Calculated properties

- Hg1 K2 S1 Se3 Si1 (Cm, No. 8): PBEsol calculated smallest direct gap 1.167 eV